Computed values

When ReMnB$_8$ in P2/m is calculated with HSEsol, the volume is 7.6 Å³/atom. When FePdP in P4/nmm is calculated with HSE06 (remark: doubtful: it includes the strain energy of another functional's geometry), the energy of formation is -0.32 eV/atom. When Sr2Au6Pb in Fm-3m is calculated with PET-MAD-S 1.6 (machine-learned potential) (remark: without LO-TO splitting), the top optical phonon is 139 cm-1. We ran rVV10 on C$_{16}$H$_{12}$N$_8$Se$_2$ in P-1 and found that its volume is 10.5 Å³/atom.